{"compound": "TiN(111), with a full layer of NH in the places of the next N", "system": "reaction Ru(dmbd)(CO)3 → Ru(dmbd)(CO)2* + CO (Ru(dmbd)(CO)3 = tricarbonyl(2,3-dimethylbutadiene)ruthenium), 0.93 nm² cell", "method": "RPBE//r2SCAN+rVV10", "remark": "r2SCAN+rVV10 missed its lab check on barriers; the saddle may be that of another motion", "activation barrier from the adsorbed state [eV]": 1.67, "transition-state level, with the zero of energy at the separated reactants [eV]": 2.02}
{"compound": "Si(100)-(2×1), with one H on each dimer atom, carrying the product of Si-H* + MoCp2H2 → Si-MoH2(C5H5)* + CpH", "system": "reaction MoH2(C5H5)* + H2 → MoH3* + CpH, A = 1.18 nm² per cell", "method": "optB88-vdW//r2SCAN+rVV10", "remark": "not checked against measurements; a barrierless path may exist; a higher saddle may lie on the way; the precursor's own reaction is doubtful; the saddle covers only part of the step", "activation barrier from the adsorbed state [eV]": 1.41, "transition-state level, with the zero of energy at the separated reactants [eV]": 1.34}
{"compound": "wurtzite CoO(0001) with 5.7 bridging OH per nm² (a model of native cobalt oxide)", "system": "reaction Ru(acac)2(CO)2 → Ru(acac)(CO)2* + acac* (Ru(acac)2(CO)2 = bis(acetylacetonato)dicarbonylruthenium), A = 1.40 nm² per cell", "method": "HSE06-D3(BJ)//r2SCAN+rVV10", "remark": "r2SCAN+rVV10 missed its lab check on barriers; a lower path may exist; a lower, reacted state exists", "activation barrier from the adsorbed state [eV]": 1.13}
{"compound": "H-passivated Ge(100)-2×1 with each dimer atom bonded to one H", "system": "reaction Ge-H* + MoOCl4 → Ge-MoOCl3* + HCl, A = 1.28 nm² per cell", "method": "r2SCAN+rVV10", "remark": "this method missed its lab check on barriers; an electron probably moves on adsorption; the path was followed in a higher electronic state", "activation barrier from the adsorbed state [eV]": 1.00}
{"compound": "amorphous HfO2 with 6.7 OH per 100 Å² of surface", "system": "reaction O-H* + Si(nPr)Cl3 → O-Si(nPr)Cl2* + HCl (Si(nPr)Cl3 = trichloro(propyl)silane), A = 1.19 nm² per cell", "method": "ωB97M-V//r2SCAN+rVV10", "remark": "r2SCAN+rVV10 missed its lab check on barriers; a higher saddle may lie on the way; includes a rearrangement of the surface; one patch of a glass that a learned potential made; other bonds change too; the saddle may be that of another motion", "activation barrier from the adsorbed state [eV]": 0.37}
{"compound": "c(2×2)-Cl phase on Cu(100), half a monolayer in the fourfold hollow sites", "system": "reaction Ru(tmm)(CO)3 → Ru(tmm)(CO)2* + CO* (and then CO leaves to the gas; Ru(tmm)(CO)3 = tricarbonyl(trimethylenemethane)ruthenium), A = 1.01 nm² per cell", "method": "r2SCAN+rVV10", "remark": "this method missed its lab check on barriers; a higher saddle may lie on the way", "activation barrier from the adsorbed state [eV]": 2.17, "transition-state level, with the zero of energy at the separated reactants [eV]": 1.71}
{"compound": "methylated amorphous SiO2 (a model of SiOCH), with 2.8 Si-CH3 and 1.4 OH per nm², carrying the product of O-H* + MoCp2H2 → O-MoH2(C5H5)* + CpH", "system": "reaction MoH2(C5H5)* + H2 → MoH3(C5H5)* + H* (with that H on an atom that held the fragment), A = 1.45 nm² per cell", "method": "HSE06-D3(BJ)//r2SCAN+rVV10", "remark": "not checked against measurements; one patch of a glass that a learned potential made; the slab may have a lower form", "activation barrier from the adsorbed state [eV]": 1.40, "transition-state level, with the zero of energy at the separated reactants [eV]": 1.13, "ΔEr for forming the adsorbed products from the non-interacting reactants [eV]": 1.02}
{"compound": "clean W(110)", "system": "reaction C4H9S* + H2O → BuSH + OH* at a full inhibitor layer of butanethiol (bound by BuSH → C4H9S* + ½ H2; 6.1 per nm²), A = 1.48 nm² per cell", "method": "r2SCAN+rVV10", "remark": "this method missed its lab check on layers' densities and losses; includes a rearrangement of the surface", "activation barrier from the adsorbed state [eV]": 0.50}
{"compound": "amorphous Ta2O5 with 4.7 OH nm⁻² after the reaction O-H* + MoOF4 → O-MoOF3* + HF", "system": "reaction MoOF3* + H2 → MoHF3(OH)*, A = 1.27 nm² per cell", "method": "ωB97M-V//r2SCAN+rVV10", "remark": "not checked against measurements; one patch of a glass that a learned potential made; the precursor's own reaction is doubtful; the slab has a lower form", "activation barrier from the adsorbed state [eV]": 2.55, "transition-state level, with the zero of energy at the separated reactants [eV]": 2.47, "ΔEr for forming the adsorbed products from the non-interacting reactants [eV]": 1.05}
{"compound": "(0001) facet of hexagonal La2O3 bearing 10.0 hydroxyl (OH) groups per square nanometer", "system": "reaction MoCl5 → MoCl4* + Cl*, A = 1.20 nm² per cell", "method": "optB88-vdW//r2SCAN+rVV10", "remark": "r2SCAN+rVV10 missed its lab check on barriers; a higher saddle may lie on the way; a lower path may exist; includes a rearrangement of the surface; other bonds change too; the slab has a lower form; the surface has many forms, and lower ones may exist", "activation barrier from the adsorbed state [eV]": 0.31}
{"compound": "clean Mo(110)", "system": "reaction C4H7O* + H2 → C4H8O + H* at a full inhibitor layer of butanoic acid (bound by nPrCOOH → C4H7O* + O* + ½ H2; 3.9 per nm²), A = 1.54 nm² per cell", "method": "RPBE//r2SCAN+rVV10", "remark": "r2SCAN+rVV10 missed its lab check on layers' densities and losses; the top comes before the co-reactant splits", "activation barrier from the adsorbed state [eV]": 0.12, "transition-state level, with the zero of energy at the separated reactants [eV]": 0.48}
{"compound": "clean Rh(111)", "system": "reaction [C5H14NSi]* + Ru(EtCp)2 → EtCp* + [C5H14NSi]Ru(EtCp)* (Ru(EtCp)2 = bis(ethylcyclopentadienyl)ruthenium) at a full inhibitor layer of (dimethylamino)trimethylsilane (bound by SiMe3(NMe2) → SiC5H14N* + ½ H2; 2.0 per nm²), A = 0.99 nm² per cell", "method": "r2SCAN+rVV10", "remark": "not checked against measurements; crowded by its periodic images; from a constrained structure, not a true saddle; r2SCAN+rVV10's magnetism here may be an artefact", "activation barrier from the adsorbed state [eV]": 6.17}